Crystal  Space group  Case  Method  Calculated smallest direct gap [eV]
WMoSeTe₃  C2/m  2D sheet, 1 layer  HSE06@PBE  1.747